Calculated properties

[r²SCAN] GaN in F-43m, slip by 1/6[11-2] on (111), in the glide set, beside an intrinsic fault, as in twinning (remark: not checked against measurements): unstable stacking fault energy (relaxed only along the normal, relative to the perfect crystal) = 1819 mJ/m², fraction of the slip at the energy's maximum (relaxed only along the normal) = 0.5, greatest restoring stress (relaxed only along the normal) = 32.98 GPa, fault energy after the whole slip (relaxed only along the normal, relative to the perfect crystal) = -54.7 mJ/m²
[r²SCAN] cubic IrAl in Pm-3m, #221, slip on (110) with slip vector [001], under 3% tensile strain along the plane's normal, counting the work against that constant stress (remark: not checked against measurements): unstable stacking fault energy (relaxed only along the normal) = 1342 mJ/m², fraction of the slip at the energy's maximum (relaxed only along the normal) = 0.5, greatest restoring stress (relaxed only along the normal) = 17.05 GPa
[LDA on r²SCAN geometries] cubic AlAs in F-43m, #216, glide on (111) with slip vector 1/2[1-10], in the shuffle set, under 3% compressive strain along the plane's normal, counting the work against that constant stress (remark: not checked against measurements): unstable stacking fault energy (relaxed only along the normal) = 1044 mJ/m²
[r²SCAN] hexagonal Ge in P63/mmc, #194, glide on (10-10) with slip vector 1/3[-12-10], between atomic planes 1.15 Å apart, between its closer planes (remark: not checked against measurements): unstable stacking fault energy (also relaxed sideways) = 1755 mJ/m², fraction of the slip at the energy's maximum (also relaxed sideways) = 0.5
[LDA on r²SCAN geometries] cubic Pt in Fm-3m, #225, glide on (111) with slip vector 1/6[11-2], under 3% tensile strain along the plane's normal, counting the work against that constant stress (remark: not checked against measurements; the energy rises all the way to the end): unstable stacking fault energy (relaxed only along the normal) = 266 mJ/m²
[r²SCAN] hexagonal NbSi2 in P6222, #180, slip on (01-10) with slip vector [0001], between atomic planes 0.66 Å apart (remark: not checked against measurements): unstable stacking fault energy (relaxed only along the normal) = 3050 mJ/m², fraction of the slip at the energy's maximum (relaxed only along the normal) = 0.25, greatest restoring stress (relaxed only along the normal) = 35.88 GPa
[r²SCAN] GaAs in F-43m, slip by 1/2[1-10] on (111), in the shuffle set, with 10×10²⁰ free holes per cm³ (remark: not checked against measurements): unstable stacking fault energy (also relaxed sideways) = 1212 mJ/m², fraction of the slip at the energy's maximum (also relaxed sideways) = 0.5
[PBEsol on r²SCAN geometries] ZnO in P63mc, slip by 1/3[-12-10] on (10-10), between atomic planes 1.87 Å apart, with 2×10²⁰ free holes per cm³ (remark: not checked against measurements): unstable stacking fault energy (relaxed only along the normal) = 1096 mJ/m²